DFT results

Crystal  Theory  Formation energy E_f relative to the atom in bulk crystalline Si [eV]
Pb hopping along O-Ge(for Si⁴⁺)-O at a Si(111)/SiO2 interface, model A (around 1: Si-O-Si 117° and 117°)  HSE06 (VASP, on relaxed structures, arrangements: 3)  0.7